First-principles data

formula & symmetry & functional & result \\
\hline
K$_{2}$HgSn & Cmcm & r²SCAN & calculated density 4.39 g/cm^3; ΔE vs. competing phases -11 meV/atom; cohesive energy (E$_{coh}$) 1.69 eV per atom \\
Co$_{2}$IrO$_{4}$ & P$\bar{4}$m2 & r2SCAN+U & calculated density 8.06 g/cm^3; ΔE vs. competing phases 121 meV/atom \\